First-principles data

| crystal | system | theory | remark | result |
|---|---|---|---|---|
| amorphous Ga-Zn oxide (Ga:Zn = 2:1) | Ga atom (bonded to 4 O; 3.58 Å from the defect) at an O vacancy holding two H (charge +2; as one H on metal and a hydroxyl; the missing O was bonded to 2 Ga and 1 Zn; nearest metals Zn at 1.7 Å, Ga at 1.8 Å, Ga at 3.1 Å, Ga at 3.3 Å and Ga at 3.3 Å) | HSE06 on r²SCAN geometries | such values missed their lab check; a learned potential made the glass; includes a lasting rearrangement of the glass | C_Q(⁷¹Ga) -15.8 MHz |
| amorphous In-Ga oxide (In:Ga = 1:5) | Ga atom (bonded to 5 O at 1.90 to 2.04 Å), defect-free, quenched sample 7 | LAK on r²SCAN geometries | such values missed their lab check; a learned potential made the glass | C_Q(⁷¹Ga) 22.3 MHz |
| amorphous GaZnO_x (Ga/Zn = 5/1) | Ga atom (bonded to 4 O; 3.15 Å from the defect) at an O vacancy holding one H (charge +1; as H on metal; the missing O was bonded to 3 Ga; nearest metals Ga at 1.6 Å, Ga at 1.9 Å, Ga at 2.3 Å, Ga at 3.2 Å and Ga at 3.6 Å) | HSE06 on r²SCAN geometries | such values missed their lab check; a learned potential made the glass; includes a lasting rearrangement of the glass | C_Q(⁷¹Ga) -15.1 MHz |
| amorphous InGaZnO_x (In/Ga/Zn molar ratio 1/4/1) | Ga atom (with a share of the trapped electrons; neighbours O at 1.86, 1.93 and 2.08 Å; nearest metal Ga at 2.42 Å; 3.12 Å from the defect) at an O vacancy holding one H (charge -1; as H on metal; the missing O was bonded to 2 Ga; nearest metals Ga at 1.9 Å, Ga at 2.3 Å, Zn at 2.6 Å, Ga at 2.9 Å and Zn at 3.0 Å) | DFT-r2SCAN | such values missed their lab check; a learned potential made the glass; metals trap two of the electrons, and in HSE06 such forms are almost never as stable as charge +1 | C_Q(⁷¹Ga) 35.2 MHz; quadrupole asymmetry parameter η 0.34 |
| amorphous Ga2O3 | Ga atom (bonded to 5 O; 3.89 Å from the defect) at interstitial H (charge -1; as H on metal; nearest metals Ga at 1.5 Å, Ga at 2.5 Å, Ga at 2.8 Å, Ga at 3.2 Å and Ga at 3.4 Å) | DFT-r2SCAN | such values missed their lab check; a learned potential made the glass; usually not the lowest form at this charge | C_Q(⁷¹Ga) -22.2 MHz; quadrupole asymmetry parameter η 0.35 |
| amorphous InGaZnO_x (In/Ga/Zn molar ratio 1/2/1) | Ga atom (neighbours O at 1.88, 1.89, 1.89, 1.92 and 2.24 Å; nearest metal Zn at 2.92 Å; 2.38 Å from the defect) at interstitial H (charge +1; as a hydroxyl; nearest metals Ga at 2.4 Å, Ga at 2.4 Å, Zn at 2.6 Å, Zn at 2.7 Å and In at 2.8 Å) | DFT-r2SCAN | such values missed their lab check; a learned potential made the glass; the sign means little, as η is near 1 | C_Q(⁷¹Ga) 16.3 MHz; quadrupole asymmetry parameter η 0.98 |